At the DFT-HSE06 level, cubic InAlSb2 in F-43m, cubic (remark: doubtful: it includes the strain energy of another functional's geometry) shows an energy relative to the P-4m2 order of 7.877 meV/atom.